Computed values

formula & symmetry & case & method & remark & result \\
\hline
silver carbide Ag$_{3}$C & P6$_{3}$22 & keeping the Pd$_{3}$C lattice & r²SCAN & - & spectral reflectance at 589 nm 49.07 %; optical constant n at 589 nm 2.591; imaginary part of the refractive index at 589 nm 2.730; optical constant n at 193 nm 1.496; imaginary part of the refractive index at 193 nm 1.675 \\
titanium vanadium molybdenum sulfide Ti$_{2}$VMoS$_{8}$ & Pmm2 & - & r²SCAN+rVV10 & - & spectral reflectance at 589 nm 35.76 %; optical constant n at 589 nm 3.623; optical constant n at 193 nm 1.383; imaginary part of the refractive index at 193 nm 2.057 \\
ordered Sn$_{1.5}$Si$_{1.5}$P$_{4}$ & Pm & - & r²SCAN & - & spectral reflectance at 589 nm 39.35 %; optical constant n at 589 nm 4.106; imaginary part of the refractive index at 589 nm 1.005; optical constant n at 193 nm 1.524; imaginary part of the refractive index at 193 nm 2.470 \\
Y2Pt3Pd3 & Pmmm & - & GGA-PBEsol & - & spectral reflectance at 589 nm 53.61 %; optical constant n at 589 nm 5.144; imaginary part of the refractive index at 589 nm 2.570; optical constant n at 193 nm 1.284; imaginary part of the refractive index at 193 nm 2.061 \\
Ti4RuRh & P4/mmm & - & GGA-PBEsol & - & spectral reflectance at 589 nm 61.83 %; optical constant n at 589 nm 4.222; imaginary part of the refractive index at 589 nm 4.120; optical constant n at 193 nm 0.973; imaginary part of the refractive index at 193 nm 2.610 \\
barium indium oxide Ba$_{3}$In$_{2}$O$_{6}$ & I4/mmm & -2.4% equibiaxial strain in (001), other strain components zero & GGA-PBEsol & doubtful & spectral reflectance at 589 nm 15.12 % \\
Ca$_{6}$CTeCl$_{6}$ & P4/mmm & - & GGA-PBEsol & - & spectral reflectance at 589 nm 15.98 %; optical constant n at 589 nm 2.212; imaginary part of the refractive index at 589 nm 0.462; optical constant n at 193 nm 2.110; imaginary part of the refractive index at 193 nm 0.977 \\
ordered Ga$_{0.5}$Al$_{0.5}$Bi & Cm & - & GGA-PBEsol & - & spectral reflectance at 589 nm 41.30 %; optical constant n at 589 nm 3.629; imaginary part of the refractive index at 589 nm 1.817; optical constant n at 193 nm 0.699; imaginary part of the refractive index at 193 nm 2.001 \\
Fe5CoZn2 & Pbam & - & GGA-PBEsol & - & spectral reflectance at 589 nm 65.55 %; optical constant n at 589 nm 2.668; imaginary part of the refractive index at 589 nm 4.186; optical constant n at 193 nm 1.327; imaginary part of the refractive index at 193 nm 1.712 \\
titanium tantalum germanide Ti$_{4}$TaGe$_{5}$ & P4/mmm & - & DFT-LDA & - & spectral reflectance at 589 nm 67.39 %; optical constant n at 589 nm 2.521; imaginary part of the refractive index at 589 nm 4.304; imaginary part of the refractive index at 193 nm 2.963 \\
BaCo2F6 & P-31m & - & r²SCAN & - & spectral reflectance at 589 nm 3.442 %; optical constant n at 589 nm 1.447; imaginary part of the refractive index at 589 nm 0.081; optical constant n at 193 nm 1.683; imaginary part of the refractive index at 193 nm 0.125 \\
Ti2TaAl3 & Cmmm & -3.6% uniaxial strain along [100] & DFT-LDA & - & spectral reflectance at 589 nm 52.01 %; optical constant n at 589 nm 3.196; imaginary part of the refractive index at 589 nm 3.005; optical constant n at 193 nm 1.726; imaginary part of the refractive index at 193 nm 2.907 \\
gold copper gallium sulfide AuCu$_{2}$GaS$_{4}$ & I$\bar{4}$2m & +1% (001) biaxial strain & r²SCAN & - & spectral reflectance at 589 nm 2.535 %; optical constant n at 589 nm 1.196; imaginary part of the refractive index at 589 nm 0.293; optical constant n at 193 nm 2.086; imaginary part of the refractive index at 193 nm 1.443 \\
Ga2Al4As3N3 & P3m1 & - & r²SCAN & - & spectral reflectance at 589 nm 23.69 %; optical constant n at 589 nm 2.893; imaginary part of the refractive index at 589 nm 0.093; optical constant n at 193 nm 1.984; imaginary part of the refractive index at 193 nm 2.430 \\
ilmenite-type CaSnO$_{3}$ & - & shear strain of +1.5% between the [1$\bar{1}$00] and [11$\bar{2}$0] directions & HSE06+BSE & - & spectral reflectance at 589 nm 11.44 %; optical constant n at 589 nm 2.022 \\
K2MoF6 & P-3m1 & - & vdW-DF2 & - & spectral reflectance at 589 nm 5.702 %; optical constant n at 589 nm 1.627; imaginary part of the refractive index at 589 nm 0.001; optical constant n at 193 nm 1.508; imaginary part of the refractive index at 193 nm 0.667 \\
SrNbF6 & Fm-3m & - & r²SCAN & - & spectral reflectance at 589 nm 2.750 %; optical constant n at 589 nm 1.398; imaginary part of the refractive index at 589 nm 0.002; imaginary part of the refractive index at 193 nm 0.005 \\
intermetallic Ta$_{2}$MoWCo$_{8}$ & P$\bar{4}$m2 & - & r²SCAN & doubtful: two programs disagree under PBEsol & spectral reflectance at 589 nm 62.58 %; imaginary part of the refractive index at 589 nm 3.845; imaginary part of the refractive index at 193 nm 2.506 \\
intermetallic AgZn$_{5}$ & Cmmm & - & DFT-LDA & - & spectral reflectance at 589 nm 86.54 %; optical constant n at 589 nm 1.062; imaginary part of the refractive index at 589 nm 5.227; optical constant n at 193 nm 0.507; imaginary part of the refractive index at 193 nm 1.667 \\
intermetallic TiNi$_{3}$ & Pmmn & - & r²SCAN+rVV10 & - & spectral reflectance at 589 nm 58.16 %; optical constant n at 589 nm 4.306; imaginary part of the refractive index at 589 nm 3.607; optical constant n at 193 nm 0.817; imaginary part of the refractive index at 193 nm 1.994 \\
ZrIrCuAl & P4/nmm & - & r²SCAN & - & spectral reflectance at 589 nm 45.67 %; optical constant n at 589 nm 2.830; imaginary part of the refractive index at 589 nm 2.483; optical constant n at 193 nm 1.945; imaginary part of the refractive index at 193 nm 2.558 \\
V3Ta5 & P4/mmm & - & r²SCAN & doubtful: two programs disagree under PBEsol & spectral reflectance at 589 nm 44.81 %; optical constant n at 589 nm 2.880; imaginary part of the refractive index at 589 nm 2.412; imaginary part of the refractive index at 193 nm 2.835 \\
intermetallic Hf$_{7}$Ru & I4/mmm & - & TASK & - & spectral reflectance at 589 nm 53.43 %; optical constant n at 589 nm 3.019; imaginary part of the refractive index at 589 nm 3.127; optical constant n at 193 nm 1.694; imaginary part of the refractive index at 193 nm 2.251 \\
rubidium potassium silver chloride RbKAg$_{2}$Cl$_{6}$ & P$\bar{1}$ & pressurized to 8 GPa & GGA-PBEsol & doubtful: two programs disagree under PBEsol & spectral reflectance at 589 nm 11.97 % \\
intermetallic MoRu$_{4}$Cu & I422 & - & r²SCAN & - & spectral reflectance at 589 nm 65.13 %; optical constant n at 589 nm 4.550; imaginary part of the refractive index at 589 nm 4.625; optical constant n at 193 nm 0.922; imaginary part of the refractive index at 193 nm 2.627 \\
BaCa2CuSi2O8 & P-3m1 & - & r²SCAN & - & spectral reflectance at 589 nm 10.26 %; optical constant n at 589 nm 1.934; imaginary part of the refractive index at 589 nm 0.112; optical constant n at 193 nm 2.331; imaginary part of the refractive index at 193 nm 0.149 \\
zirconium sulfide Zr$_{2}$S$_{3}$ & C2/m & - & DFT-LDA & - & spectral reflectance at 589 nm 28.41 %; optical constant n at 589 nm 1.891; imaginary part of the refractive index at 589 nm 1.486; optical constant n at 193 nm 2.105; imaginary part of the refractive index at 193 nm 2.049 \\
cubic perovskite BaVO$_{3}$ & - & - & r²SCAN & - & spectral reflectance at 589 nm 17.59 %; optical constant n at 589 nm 2.440; imaginary part of the refractive index at 589 nm 0.100; optical constant n at 193 nm 1.886; imaginary part of the refractive index at 193 nm 0.940 \\
Hf2Fe2Zn & Immm & - & GGA-PBEsol & - & spectral reflectance at 589 nm 56.11 %; optical constant n at 589 nm 2.824; imaginary part of the refractive index at 589 nm 3.333; optical constant n at 193 nm 1.320; imaginary part of the refractive index at 193 nm 2.084 \\
In4Si3GeO14 & R-3m & - & G0W0+BSE & - & spectral reflectance at 589 nm 11.38 %; optical constant n at 589 nm 2.018 \\
HfZrSi$_{2}$O$_{8}$ & P$\bar{4}$2m & keeping the HfZrTi$_{2}$O$_{8}$ lattice & DSH & - & spectral reflectance at 589 nm 12.55 %; optical constant n at 589 nm 2.097; imaginary part of the refractive index at 589 nm 0.000; optical constant n at 193 nm 2.383; imaginary part of the refractive index at 193 nm 0.196 \\
barium strontium cobalt phosphide BaSrCo$_{4}$P$_{8}$ & P4/mmm & +3% (001) biaxial strain & GGA-PBEsol & - & spectral reflectance at 589 nm 42.34 %; optical constant n at 589 nm 3.054; imaginary part of the refractive index at 589 nm 2.179; optical constant n at 193 nm 2.015; imaginary part of the refractive index at 193 nm 1.993 \\